Computed values

We ran DFT-r2SCAN on YSc3Ga4 [P4/mmm] and found that its yttrium electric field gradient (V_zz) is -1.08 ×10²¹ V/m², its yttrium electric field gradient (EFG) asymmetry parameter is 0.00, its gallium electric field gradient (V_zz) is 0.53 ×10²¹ V/m², its gallium electric field gradient (EFG) asymmetry parameter is 0.89, its size of the Ga NMR quadrupolar coupling C_Q is 2.18 MHz and its maximum gallium nuclear quadrupole resonance (NQR) frequency is 1.23 MHz.
We ran r²SCAN+rVV10 on PdRuBr6 [C2/m] and found that its ruthenium electric field gradient (V_zz) is 7.43 ×10²¹ V/m², its ruthenium electric field gradient (EFG) asymmetry parameter is 0.30, its size of the Ru NMR quadrupolar coupling C_Q is 82.6 MHz and its maximum ruthenium nuclear quadrupole resonance (NQR) frequency is 24.4 MHz.
We ran DFT-r2SCAN on Mg2MoNi9 [R3m] and found that its molybdenum electric field gradient (V_zz) is -3.20 ×10²¹ V/m², its molybdenum electric field gradient (EFG) asymmetry parameter is 0.00, its size of the Mo NMR quadrupolar coupling C_Q is 1.70 MHz and its maximum molybdenum nuclear quadrupole resonance (NQR) frequency is 0.510 MHz.
We ran DFT-r2SCAN on Nb3Zn2N [P4132] and found that its niobium electric field gradient (V_zz) is 12.6 ×10²¹ V/m², its niobium electric field gradient (EFG) asymmetry parameter is 0.28, its size of the Nb NMR quadrupolar coupling C_Q is 97.3 MHz, its maximum niobium nuclear quadrupole resonance (NQR) frequency is 16.1 MHz, its zinc electric field gradient (V_zz) is -2.85 ×10²¹ V/m² and its zinc electric field gradient (EFG) asymmetry parameter is 0.00.
We ran DFT-r2SCAN on La2Pd5Al3 [Ibam] and found that its lanthanum electric field gradient (V_zz) is 2.33 ×10²¹ V/m², its lanthanum electric field gradient (EFG) asymmetry parameter is 0.39, its size of the La NMR quadrupolar coupling C_Q is 11.6 MHz and its maximum lanthanum nuclear quadrupole resonance (NQR) frequency is 2.44 MHz.
We ran DFT-r2SCAN on Zr2ZnGa2 [C2/m] and found that its zinc electric field gradient (V_zz) is 2.92 ×10²¹ V/m², its zinc electric field gradient (EFG) asymmetry parameter is 0.65, its size of the Zn NMR quadrupolar coupling C_Q is 8.62 MHz and its maximum zinc nuclear quadrupole resonance (NQR) frequency is 2.42 MHz.
We ran r²SCAN+U+rVV10 on C4H6K2MoO11 [P21] and found that its molybdenum electric field gradient (V_zz) is 10.0 ×10²¹ V/m², its molybdenum electric field gradient (EFG) asymmetry parameter is 0.23, its size of the Mo NMR quadrupolar coupling C_Q is 5.33 MHz and its maximum molybdenum nuclear quadrupole resonance (NQR) frequency is 1.58 MHz.
We ran DFT-r2SCAN on YHfCoAs2 [P63mc] and found that its yttrium electric field gradient (V_zz) is -0.89 ×10²¹ V/m², its yttrium electric field gradient (EFG) asymmetry parameter is 0.00, its hafnium electric field gradient (V_zz) is 6.79 ×10²¹ V/m², its hafnium electric field gradient (EFG) asymmetry parameter is 0.00, its size of the Hf NMR quadrupolar coupling C_Q is 553 MHz and its maximum hafnium nuclear quadrupole resonance (NQR) frequency is 119 MHz.
When BiMn4Se8 [R-3m] is calculated with r²SCAN+rVV10, the bismuth electric field gradient (V_zz) is -2.78 ×10²¹ V/m², the bismuth electric field gradient (EFG) asymmetry parameter is 0.00, the size of the Bi NMR quadrupolar coupling C_Q is 28.3 MHz and the maximum bismuth nuclear quadrupole resonance (NQR) frequency is 4.72 MHz.
We ran DFT-r2SCAN on Mg4ZrRh5 [P4/mmm] and found that its zirconium electric field gradient (V_zz) is 1.04 ×10²¹ V/m², its zirconium electric field gradient (EFG) asymmetry parameter is 0.00, its size of the Zr NMR quadrupolar coupling C_Q is 4.43 MHz and its maximum zirconium nuclear quadrupole resonance (NQR) frequency is 1.33 MHz.
We ran DFT-r2SCAN on Sc2WRh5B2 [P4/mbm] and found that its scandium electric field gradient (V_zz) is 1.14 ×10²¹ V/m², its scandium electric field gradient (EFG) asymmetry parameter is 0.75, its size of the Sc NMR quadrupolar coupling C_Q is 6.05 MHz, its maximum scandium nuclear quadrupole resonance (NQR) frequency is 1.22 MHz, its tungsten electric field gradient (V_zz) is -4.21 ×10²¹ V/m² and its tungsten electric field gradient (EFG) asymmetry parameter is 0.00.
When PrNi2Sb2 [I4/mmm] is calculated with DFT-r2SCAN, the nickel electric field gradient (V_zz) is 0.32 ×10²¹ V/m², the nickel electric field gradient (EFG) asymmetry parameter is 0.00, the size of the Ni NMR quadrupolar coupling C_Q is 1.26 MHz, the maximum nickel nuclear quadrupole resonance (NQR) frequency is 0.629 MHz, the antimony electric field gradient (V_zz) is 20.9 ×10²¹ V/m² and the antimony electric field gradient (EFG) asymmetry parameter is 0.00.
We ran DFT-r2SCAN on Sr2CoPtN [P4/mmm] and found that its strontium electric field gradient (V_zz) is -10.3 ×10²¹ V/m², its strontium electric field gradient (EFG) asymmetry parameter is 0.78, its size of the Sr NMR quadrupolar coupling C_Q is 75.8 MHz, its maximum strontium nuclear quadrupole resonance (NQR) frequency is 12.0 MHz, its cobalt electric field gradient (V_zz) is -0.11 ×10²¹ V/m² and its cobalt electric field gradient (EFG) asymmetry parameter is 0.19.
When CaYGa [Pnma] is calculated with DFT-r2SCAN, the calcium electric field gradient (V_zz) is -0.57 ×10²¹ V/m², the calcium electric field gradient (EFG) asymmetry parameter is 0.13, the size of the Ca NMR quadrupolar coupling C_Q is 0.566 MHz, the maximum calcium nuclear quadrupole resonance (NQR) frequency is 0.121 MHz, the yttrium electric field gradient (V_zz) is 3.56 ×10²¹ V/m² and the yttrium electric field gradient (EFG) asymmetry parameter is 0.19.
We ran DFT-r2SCAN on M-type holmium tantalate and found that its tantalum electric field gradient (V_zz) is -26.0 ×10²¹ V/m², its tantalum electric field gradient (EFG) asymmetry parameter is 0.23, its size of the Ta NMR quadrupolar coupling C_Q is 1992 MHz and its maximum tantalum nuclear quadrupole resonance (NQR) frequency is 424 MHz.
We ran DFT-r2SCAN on AcGaOS2 [Pbcm] and found that its gallium electric field gradient (V_zz) is -4.77 ×10²¹ V/m², its gallium electric field gradient (EFG) asymmetry parameter is 0.85, its size of the Ga NMR quadrupolar coupling C_Q is 19.7 MHz, its maximum gallium nuclear quadrupole resonance (NQR) frequency is 11.0 MHz, its actinium electric field gradient (V_zz) is -17.5 ×10²¹ V/m² and its actinium electric field gradient (EFG) asymmetry parameter is 0.52.